DFT results

monoclinic HfO2, pair made of Lu on the Hf site and Lu on the Hf site; r2SCAN (remark: the host may rearrange around Lu_Hf–Lu_Hf(0)); metastable transition level above valence band (0/-1) 0.42 eV
Mg6Ge2Si (Immm, #71), (110) surface, top layer 3 Mg, then Ge2Si, from the bulk band edges; r2SCAN; ionization energy 3.2 eV
Ba2LaRuO6 (C2/m, #12), (001) surface, top layer half a layer of La, then O; r2SCAN; filled surface states above valence top 0.16 eV; tensile surface stress averaged over directions 1.1 N/m
ZnMo2O7 (P21), Li on Zn's site; HSE06 (remark: further charges may be stable); transition level above valence band (+1/-1) 1.26 eV; transition level below conduction band (+1/-1) 3.60 eV